Si(111) terminated with one Cl per outermost Si atom, etch step (*Si)3SiCl + Br2(g) → (*Si)2SiBrCl + *SiBr (Br2 breaking the Si-Si back bond), in-plane supercell area: 1.15 nm2 | r2SCAN+rVV10 (remark: not checked against measurements) | binding energy of the reactant on the surface before reaction (negative if bound) -0.20 eV
bare InP(110), etch step *In + *PH2 + HBr(g) → *In-Br + PH3(g) (HBr turning PH2 into PH3; once the site has reacted with 2 HBr), 1.47 nm² cell | ωB97M-V//r2SCAN+rVV10 (remark: not checked against measurements; the reference surface relaxed to a lower form) | binding energy of the reactant on the surface before reaction (negative if bound) -0.36 eV | E_rxn, isolated reactants to isolated products -0.72 eV | reaction energy from the separated reactants to the adsorbed products, before desorption -1.93 eV
amorphous SiO2 with 1.4 free OH per nm², ligand transfer O* + BF3 → O-BF2* + F*, which hands F to a top Si atom (originally bonded to 4 O), 1.45 nm² cell | r2SCAN+rVV10 (remark: not checked against measurements; one patch of a glass that a learned potential made; the site is in a strained three-membered ring; the surface is metastable, as it has a lower form) | binding energy of the reactant on the surface before reaction (negative if bound) -0.57 eV | E(product) − E(separated reactants) -1.99 eV
clean GaAs(001)-c(4×4)β, reaction H2Se(g) → SeH* + H* (dissociative adsorption) at the two atoms of one dimer (bare As and bare As), the dimer is the middle one of its block, 1.28 nm² cell | RPBE//r2SCAN+rVV10 (remark: not checked against measurements) | pre-reaction adsorption energy, negative when bound 0.09 eV | energy of the product relative to the separated reactants 0.99 eV